Calculated properties

At the DFT-r2SCAN level, Rh3Mg (space group Pm-3m, no. 221) shows a volume per atom of 14.2 Å3/atom.
At the r²SCAN+rVV10 level, OsF4 (space group Fdd2, no. 43) shows a volume per atom of 12.7 Å3/atom.